First-principles data

crystal	symmetry	case	experiment	theory	remark	result
Co3NiGeSi3	R3	+1.5% shear strain between [11-20] and [1-100]	-	GFN1-xTB (tight binding)	-	energy relative to the unstrained structure 0.558 meV atom⁻¹; shear stress σs 0.988 GPa
Na5GdO4	Pmmn	-	-	PBE+U	-	V/N 17 Å³ per atom
PtCoSi2	P4/mmm	-	-	PBEsol	-	electronic DOS in a window of about ±0.2 eV centered on the Fermi energy 0.673 states/eV per atom; average Fermi velocity 4.472 10⁵ m/s
Al3B5N8	Pm	-	-	HSE06+D3(BJ)	-	calculated minimum direct energy gap 3.245 eV
SnTiMg2O6	R3	-2.4% (10-10) biaxial strain	-	PET-MAD-S 1.6 (machine-learned potential)	-	energy relative to the unstrained structure 11.76 meV atom⁻¹; half-trace of the in-plane stress tensor (compression negative) -7.452 GPa
NaLuBiI	P4/mmm	-	-	PBE	-	V/N 31 Å³ per atom
InAlN2	P4/mmm	-	-	PBE	-	effective mass of electrons 0.17 m0
NiCoMo2Si2	R-3m	-	-	MACE-MPA-0 (machine-learned potential)	doubtful: it relaxed to a cell whose proportions differ from the given one's by over 8%	V/N 14 Å³ per atom
WMoN2	P3m1	+1% biaxial strain in the (0001) plane	-	r2SCAN	-	lattice strain Δd/d0 of the (0001) planes -0.561 %
NiCaSi2O6	C2/c	+2% axial strain in the [001] direction	-	r2SCAN	-	max. atomic spin moment ms 1.715 μ_B
Mo3Ag	R-3m	-	-	PBE	-	formation energy 0.6 eV/atom
AlGa6P3As4	R3m	+1.5% axial strain in the [11-20] direction	-	PET-OMat-S (machine-learned potential)	-	V/N 23 Å³ per atom
zinc-blende NbN	F-43m	-	NbN (δ, cubic, B1 (rock-salt), Fm-3m): density 8.47 g/cm³ (calculated from X-ray lattice constants)	PBEsol	-	density 6.753 g cm⁻³; mean NN distance 2.044 Å; lattice parameter a 4.720 Å; min. NN distance for Nb 2.044 Å
MoWSeTe3	Pm	biaxially strained by +2% in the (001) plane, cell otherwise fixed	-	PBE+D3(BJ)	-	electronic DOS in a window of about ±0.4 eV centered on the Fermi energy 0.350 states/eV per atom; energy relative to the unstrained structure 10.72 meV atom⁻¹; half-trace of the in-plane stress tensor (compression negative) 3.611 GPa
PdCo7Fe2	P3m1	-	-	PET-OMat-S (machine-learned potential)	-	arithmetic mean of the Voigt and Reuss shear moduli 53.09 GPa; isotropic Young's modulus in the Voigt–Reuss–Hill (VRH) scheme 142.1 GPa; elastic stiffness c11 244.0 GPa; elastic stiffness c12 140.3 GPa; elastic stiffness c13 73.05 GPa; elastic stiffness c33 263.9 GPa
Zn2Hg3CdS6	P3m1	-	-	PET-MAD-S 1.6 (machine-learned potential)	-	elastic stiffness c44 16.16 GPa; Poisson's ratio νH in the Hill approximation 0.365; polycrystalline P-wave velocity 3.741 km s⁻¹; transverse elastic wave velocity in the polycrystal 1.722 km s⁻¹; Debye temperature from elastic wave velocities 201.1 K
AgCsO	I4/mmm	input structure in space group I-4m2	-	PBE	-	formation energy -0.8 eV/atom
alpha-PbO2-type SnO2	-	-	SnO2 (rutile, P42/mnm): highest zone-centre phonon 776 cm⁻¹ (B2g Raman)	MACE-MPA-0 (machine-learned potential)	without LO-TO splitting	highest optical phonon frequency at Γ 680 1/cm
PtTiSe4	P2/m	external pressure of 4 GPa	-	rev-vdW-DF2	doubtful	electronic DOS in a window of about ±0.2 eV centered on the Fermi energy 0.296 states/eV per atom
SnGe2SeTe2	P3m1	-0.75% biaxial strain in the (0001) plane	-	LDA	-	calculated energy band gap 0.3 eV
CoPbH3	Cmcm	+2.4% biaxial strain in the (010) plane	-	rVV10	-	V/N 12 Å³ per atom
B2 AlRu	Pm-3m	external pressure of 5 GPa	-	PBE	-	electronic DOS in a window of about ±0.2 eV centered on the Fermi energy 0.779 states/eV per atom; average Fermi velocity 5.637 10⁵ m/s; Drude ħω_p (rms average over x, y and z) 7.835 eV; orientationally averaged ρλ figure of merit 5.538 10⁻¹⁶ Ω m²
fcc Co	-	-	bulk modulus 187 GPa (fcc)	PBEsol	-	bulk modulus B 240 GPa
TiSiO4	P2	-	-	MACE-MPA-0 (machine-learned potential)	-	V/N 16 Å³ per atom